Calculated properties

## cubic spinel CdIn$_{2}$O$_{4}$, +2% biaxial strain in the (110) plane
HSE06 results
calculated lowest direct bandgap: 2.435 eV

## Na4AuBr2Cl (space group P2/m)
RS-DDH results
calculated lowest direct bandgap: 3.845 eV